Mn5Si3-type Ti5Si3, structure optimized with r2SCAN / HSE06 + Boltzmann transport with a constant relaxation time (remark: the same calculation in r2SCAN missed its lab check on Hall coefficients for a constant mean free path) / low-field ordinary Hall constant at 295 K for a field applied along the a direction (positive if hole-like) 1.65 ×10⁻¹⁰ m³/C / initial slope dρ_H/dB of the ordinary Hall resistivity at 295 K for B ∥ c (negative if electron-like) 9.38 ×10⁻¹⁰ m³/C / ordinary R_H at 295 K (low-field limit, directional average, negative if electron-like) 4.23 ×10⁻¹⁰ m³/C